Relaxed structures from a DFT study of the gas-phase ligand exchange Ni(tmeda)Cl2 + Al(CH3)3 → Ni(tmeda)(CH3)Cl + Al(CH3)2Cl; tmeda: tetramethylethylenediamine

They can include metastable forms and fragments. Learned potentials proposed many of the starting structures.

The products' complex (1 Al, 9 C, 2 Cl, 25 H, 2 N and 1 Ni atoms, triplet), relaxed in ωB97X-D3(BJ):
40
pbc="F F F"
Ni 0.109 -0.126 -0.13
C -2.463 1.558 -0.624
H -2.888 0.716 -1.182
H -2.657 1.389 0.445
H -2.963 2.492 -0.941
N -1.013 1.628 -0.866
C -0.76 1.685 -2.314
H -1.31 2.527 -2.775
H 0.313 1.803 -2.504
H -1.081 0.74 -2.773
C -0.441 2.805 -0.181
H -1.046 3.01 0.713
H -0.511 3.703 -0.821
C 1.005 2.566 0.222
H 1.398 3.456 0.751
H 1.623 2.408 -0.672
N 1.132 1.361 1.056
C 2.547 1.006 1.231
H 3.013 0.869 0.248
H 2.616 0.059 1.781
H 3.086 1.795 1.789
C 0.498 1.527 2.372
H 0.665 0.62 2.965
H -0.587 1.661 2.27
H 0.918 2.398 2.911
Cl -1.71 -1.669 -0.865
Cl 0.484 -1.835 1.652
Al -0.7 -3.269 0.366
C 0.541 -4.243 -0.779
H 0.006 -4.869 -1.514
H 1.191 -3.554 -1.343
H 1.195 -4.913 -0.194
C 1.495 -0.479 -1.527
H 1.027 -0.934 -2.417
H 2.06 0.411 -1.862
H 2.223 -1.204 -1.124
C -2.044 -4.137 1.485
H -2.64 -3.403 2.053
H -1.58 -4.821 2.217
H -2.748 -4.735 0.88

The products' complex (1 Al, 9 C, 2 Cl, 25 H, 2 N and 1 Ni atoms, triplet), relaxed in ωB97X-V:
40
pbc="F F F"
Ni 0.116 -0.111 -0.137
C -2.461 1.552 -0.619
H -2.891 0.713 -1.181
H -2.656 1.382 0.451
H -2.958 2.491 -0.933
N -1.009 1.621 -0.863
C -0.767 1.693 -2.315
H -1.328 2.538 -2.762
H 0.305 1.821 -2.514
H -1.087 0.751 -2.782
C -0.445 2.805 -0.179
H -1.053 3.011 0.715
H -0.519 3.702 -0.823
C 1.003 2.573 0.228
H 1.39 3.461 0.766
H 1.627 2.425 -0.667
N 1.129 1.359 1.054
C 2.55 1.017 1.233
H 3.021 0.882 0.251
H 2.627 0.071 1.788
H 3.079 1.814 1.791
C 0.5 1.528 2.375
H 0.667 0.62 2.969
H -0.587 1.667 2.28
H 0.927 2.399 2.911
Cl -1.674 -1.674 -0.893
Cl 0.503 -1.838 1.619
Al -0.7 -3.296 0.357
C 0.536 -4.302 -0.772
H 0 -4.931 -1.506
H 1.202 -3.629 -1.34
H 1.178 -4.976 -0.175
C 1.505 -0.447 -1.537
H 1.041 -0.893 -2.435
H 2.077 0.444 -1.867
H 2.234 -1.179 -1.143
C -2.059 -4.133 1.488
H -2.649 -3.385 2.046
H -1.604 -4.813 2.23
H -2.771 -4.733 0.892

An intermediate (1 Al, 9 C, 2 Cl, 25 H, 2 N and 1 Ni atoms, triplet), relaxed in ωB97X-D3(BJ):
40
pbc="F F F"
Ni -0.321 0.28 -0.315
C 2.03 -1.684 -0.829
H 2.205 -1.685 0.251
H 2.427 -2.618 -1.267
H 2.567 -0.825 -1.249
N 0.593 -1.554 -1.13
C 0.413 -1.67 -2.589
H -0.639 -1.499 -2.845
H 0.739 -2.667 -2.937
H 1.022 -0.907 -3.091
C -0.19 -2.605 -0.449
H 0.305 -3.588 -0.562
H -1.164 -2.665 -0.952
C -0.386 -2.29 1.026
H 0.588 -2.142 1.513
H -0.882 -3.14 1.53
N -1.171 -1.053 1.215
C -1.008 -0.559 2.594
H -1.588 0.364 2.717
H 0.046 -0.335 2.79
H -1.373 -1.311 3.317
C -2.605 -1.3 0.978
H -3.152 -0.352 1.053
H -2.772 -1.685 -0.033
H -2.995 -2.013 1.728
Cl -2.086 0.326 -1.74
Cl 1.788 0.81 1.254
Al 0.872 2.571 0.152
C 1.772 4.253 0.558
H 2.837 4.223 0.272
H 1.313 5.102 0.021
H 1.729 4.487 1.636
C 1.043 1.924 -1.741
H 0.584 1.046 -2.225
H 2.127 1.857 -1.936
H 0.636 2.771 -2.323
C -1.034 2.459 0.79
H -0.977 2.72 1.861
H -1.505 3.3 0.25
H -1.784 1.653 0.706

The reactants' complex (1 Al, 9 C, 2 Cl, 25 H, 2 N and 1 Ni atoms, triplet), relaxed in ωB97X-V:
40
pbc="F F F"
Ni -0.735 -0.098 -0.047
C 1.944 -1.27 -0.687
H 2.13 -1.294 0.395
H 2.553 -2.046 -1.186
H 2.238 -0.277 -1.052
N 0.511 -1.49 -0.976
C 0.316 -1.492 -2.443
H -0.752 -1.606 -2.673
H 0.897 -2.311 -2.905
H 0.656 -0.529 -2.85
C 0.05 -2.775 -0.4
H 0.802 -3.568 -0.573
H -0.867 -3.07 -0.932
C -0.232 -2.629 1.089
H 0.679 -2.306 1.617
H -0.539 -3.601 1.52
N -1.273 -1.602 1.323
C -1.247 -1.155 2.73
H -1.983 -0.349 2.867
H -0.253 -0.761 2.982
H -1.499 -1.993 3.406
C -2.619 -2.141 1.029
H -3.363 -1.344 1.159
H -2.686 -2.477 -0.013
H -2.846 -2.981 1.713
Cl -2.508 0.114 -1.321
Cl 0.712 1.084 1.267
Al 0.766 3.093 -0.139
C 2.434 3.932 0.495
H 3.316 3.284 0.343
H 2.637 4.877 -0.043
H 2.393 4.182 1.57
C 0.83 2.234 -1.933
H -0.04 1.587 -2.16
H 1.757 1.66 -2.122
H 0.801 3.03 -2.701
C -0.971 3.892 0.343
H -1.035 4.149 1.417
H -1.157 4.826 -0.22
H -1.817 3.216 0.113
